GaAl5P4As2 [Cm], +2% biaxial strain in the (001) plane by GW (G0W0 from PBE) -> computed lowest direct bandgap 2.164 eV
C18H4Cl4As4S4 [P-1], at 1 GPa by HSE06+D3(BJ) -> computed lowest direct bandgap 1.616 eV
InAl7As7P [Cm] by evGW0@r2SCAN -> computed lowest direct bandgap 2.044 eV
AgAuCl4 [C2/m], +4.5% uniaxial strain along [001], other dimensions held by GLLB-SC -> computed lowest direct bandgap 2.087 eV
K4Sn4As2SbP [Cm] by HSE12 -> computed lowest direct bandgap 1.065 eV
CsRbH2 [P4/mmm], +2.4% biaxial strain in the (110) plane by GW (G0W0 from PBE) -> computed lowest direct bandgap 4.785 eV
Bi2YInO6 [Pc], +2.4% biaxial strain in the (001) plane by HSE06 -> computed lowest direct bandgap 4.259 eV
Sr2Ca4SeTe5 [C2/m], -2% uniaxial strain along [010] by HSE12s -> computed lowest direct bandgap 3.022 eV